Simulation summary

| Crystal | Space group | Functional | Result | experiment |
|---|---|---|---|---|
| gray As | R-3m | DFT (PBE) | density 5.510 g/cm³; mean distance to the nearest neighbour 2.555 Å; lattice constant a 3.817 Å; lattice constant c 10.74 Å; mean distance from the As site to its 6 nearest neighbours 2.865 Å | density 5.75 g/cm³ (calculated from X-ray cell), a = 3.76, c = 10.548 Å (α (metallic, rhombohedral), 299 K) |
| indium gallium aluminum phosphide (InGaAlP3) | P3m1, no. 156 | DFT (PBEsol) | density 3.845 g/cm³; mean distance to the nearest neighbour 2.384 Å; lattice constant a 3.956 Å; lattice constant c 9.703 Å; mean distance from the P site to its 4 nearest neighbours 2.425 Å | - |